According to HSE06, a sodium-for-copper substitution neighboring a magnesium-for-copper substitution in cuprite (Cu<sub>2</sub>O) (global-minimum configuration found for each charge state) (remark: not checked against measurements) has a relaxation volume ΔV<sub>rel</sub> of the +1 charge state, Fermi energy at the valence band edge of -11.1 Å^3, a relaxation volume (charge state +1, electron reservoir at the CBM) of -7.3 Å^3, a minimum dE_f/dε over defect orientations for biaxial tensile strain in the (001) plane, q = +1, E<sub>F</sub> at the VBM of -12 meV/%, a maximum dE_f/dε over defect orientations for biaxial tensile strain in the (001) plane, q = +1, E<sub>F</sub> at the VBM of 95 meV/%, a dE_f/dε for uniaxial stress ∥ [110] (ε > 0 in tension, q = +1, E<sub>F</sub> = E<sub>VBM</sub>, min. over orientations) of -9 meV/% and a strain coefficient of the formation energy (tension positive) for uniaxial loading along [110] with free lateral relaxation, most positive over orientations, charge +1, Fermi level at E<sub>V</sub> of 51 meV/%.